tantalite (FeTa2O6): theory against experiment

Density: lab: 8.2 g/cm³ (tantalite); 7.95 g/cm³ (ferrotantalite, mineral) | calculated: r²SCAN+U 8.16 g/cm³